First-principles data

HfSSe (P2₁/m), sheet, 1 ML; DFT-LDA; ionization energy 5.95 eV
SnHf₂S₆, sheet; r2SCAN meta-GGA; ionization energy 6.97 eV
In₅As₄Sb (Imm2), (100) slab, slab thickness = 8.7 Å; HISS+SOC; ionization energy 5.40 eV
VMnInF₆ (P312), (11-20) slab, slab thickness = 8.2 Å; HISS; ionization energy 6.77 eV
CaPS3 (R-3), sheet, 4 layers; SCAN+rVV10; ionization energy 7.12 eV
Mg2VI6 (C2/m), sheet, 2 layers; DFT-LDA; ionization energy 4.55 eV
La₂MgO₄ (Cmce), (110) slab, slab thickness = 12.5 Å; DFT (PBEsol); ionization energy 4.74 eV
Na₅BrI₄ (I4/mmm), (110) slab, slab thickness = 12.7 Å; HISS+SOC; ionization energy 6.67 eV
In3GaP2Sb2 (R3m), (11-20) surface, 8.6 Å film; r2SCAN+D3(BJ)-ATM; ionization energy 5.09 eV
Zn₃Cd₂Se₅ (R3m), (11-20) slab, slab thickness = 6.1 Å; SOGGA; ionization energy 5.62 eV
Zn₂Cd₂KAs₃ (R-3m), (11-20) slab, slab thickness = 6.3 Å; r2SCAN meta-GGA; ionization energy 4.50 eV
KRbS (Pnma), (001) slab, slab thickness = 9.4 Å; r2SCAN meta-GGA; ionization energy 2.96 eV
Ga₂TeSe (C2/m), sheet, 2 ML; MS0; ionization energy 5.35 eV
CsAlH2 (Cmcm), (100) surface, 5.9 Å film; N12-SX; ionization energy 1.94 eV
RbPO₃ (P2₁/c), (100) slab, slab thickness = 11.9 Å; HSE06 hybrid DFT; ionization energy 7.28 eV
TiSrN₂, (100) film, about 10 Å thick, with germanium in place of the outermost titanium; HISS+SOC; ionization energy 4.74 eV
RhAgRb₂Cl₆ (P-3m1), (10-10) slab, slab thickness = 12.0 Å; HISS; ionization energy 6.61 eV
NaO (Immm), (010) surface, 14.5 Å film; DFT (PBEsol); ionization energy 3.72 eV
Al₅P₃Sb₂ (Imm2), (100) slab, slab thickness = 4.1 Å; DFT (PBEsol); ionization energy 5.64 eV
PbS (P6₃/mmc), (11-20) slab, slab thickness = 8.1 Å; r2SCAN meta-GGA; ionization energy 4.65 eV; vs observed: PbS (Fm-3m): ionisation energy = 5 eV (photoemission threshold)
AlGa₂B₂As₅ (R3m), (11-20) slab, slab thickness = 3.7 Å; r2SCAN meta-GGA; ionization energy 5.66 eV
In₂RbCsO₂ (Cm), (010) slab, slab thickness = 3.6 Å; r2SCAN meta-GGA (remark: doubtful: the cells may differ in a second way, such as a distortion that only some of them made, so their differences needn't come from the stated change); ionization energy 3.22 eV
GeHfO3 (R3m), (11-20) surface, 5.8 Å film; HSE06 hybrid DFT; ionization energy 6.77 eV
GaZn₂AgS₄, (100) film, thickness ≈ 11 Å, indexed as {110} in the underlying tetragonal cell, O substituted for the outermost S; DFT (PBEsol); ionization energy 6.54 eV